Al3 Ge1 (space group Pm-3m, no. 221) / r²SCAN / nearest-neighbour Al–Al distance 2.86 angstrom / NN Al–Ge separation 2.86 angstrom
(112)-oriented Cu1 Ge1 P1 Zr1 surface (space group P4/nmm, no. 129), terminated by P over Zr2Cu2Ge2 / r²SCAN / electron work function 4.43 eV